Computed values

According to SevenNet-0 (machine-learned potential), Zr4TeSe3 (Pmm2) has an isotropic shear modulus μ (Hill approximation) of 46.04 GPa, a polycrystalline Young's modulus (Hill) of 118.8 GPa, a largest normal-mode wavenumber at the simulation cell's Brillouin-zone center of 207.4 cm-1, a Poisson's ratio (Hill) of 0.290, a polycrystalline longitudinal sound velocity of 4.692 km s⁻¹ and an isotropic aggregate VS of 2.553 km s⁻¹.
According to MACE-MPA-0 (machine-learned potential), La3MgY2 (P4/mmm) has an isotropic shear modulus μ (Hill approximation) of 16.81 GPa, a polycrystalline Young's modulus (Hill) of 42.90 GPa, a single-crystal elastic constant C11 of 53.52 GPa, a single-crystal elastic constant C12 of 15.64 GPa, a single-crystal elastic constant C13 of 28.47 GPa and a single-crystal elastic constant C33 of 35.69 GPa.
At the PET-MAD-S 1.6 (machine-learned potential) level, AlC2SbZr4 (P-6m2) shows an isotropic shear modulus μ (Hill approximation) of 89.03 GPa, a polycrystalline Young's modulus (Hill) of 215.8 GPa, a single-crystal elastic constant C11 of 237.5 GPa, a single-crystal elastic constant C12 of 62.59 GPa, a single-crystal elastic constant C13 of 72.63 GPa and a single-crystal elastic constant C33 of 231.8 GPa.
At the PET-OMAD-S+D3(BJ) (machine-learned potential) level, Cd2S2Se3Zn3 (Imm2) shows an isotropic shear modulus μ (Hill approximation) of 21.97 GPa, a polycrystalline Young's modulus (Hill) of 59.46 GPa, a Poisson's ratio (Hill) of 0.353, a polycrystalline longitudinal sound velocity of 4.258 km s⁻¹, an isotropic aggregate VS of 2.029 km s⁻¹ and a θD^el of 240.8 K.
At the PET-OMat-S (machine-learned potential) level, HfIr5Ta4 (P4/mmm) shows an isotropic shear modulus μ (Hill approximation) of 85.79 GPa, a polycrystalline Young's modulus (Hill) of 230.8 GPa, a single-crystal elastic constant C11 of 380.6 GPa, a single-crystal elastic constant C12 of 166.3 GPa, a single-crystal elastic constant C13 of 179.7 GPa and a single-crystal elastic constant C33 of 433.0 GPa.
At the EAM (force field) level, Cu2Pt3W (P4/mmm) (remark: doubtful: it relaxed to a cell whose proportions differ from the given one's by over 8%) shows an isotropic shear modulus μ (Hill approximation) of 50.97 GPa, a polycrystalline Young's modulus (Hill) of 140.5 GPa, a single-crystal elastic constant C11 of 298.5 GPa, a single-crystal elastic constant C12 of 111.4 GPa, a single-crystal elastic constant C13 of 172.4 GPa and a single-crystal elastic constant C33 of 220.1 GPa.
At the PET-OMat-S (machine-learned potential) level, C4HfTa2W (R3m) shows an isotropic shear modulus μ (Hill approximation) of 183.6 GPa, a polycrystalline Young's modulus (Hill) of 458.7 GPa, a single-crystal elastic constant C11 of 532.3 GPa, a single-crystal elastic constant C12 of 174.2 GPa, a single-crystal elastic constant C13 of 206.6 GPa and a single-crystal elastic constant C33 of 508.1 GPa.
At the MACE-MPA-0 (machine-learned potential) level, GaIn2Te3 (C2/m) shows an isotropic shear modulus μ (Hill approximation) of 17.06 GPa, a polycrystalline Young's modulus (Hill) of 44.43 GPa, a Poisson's ratio (Hill) of 0.302, a polycrystalline longitudinal sound velocity of 3.058 km s⁻¹, an isotropic aggregate VS of 1.629 km s⁻¹ and a θD^el of 175.6 K.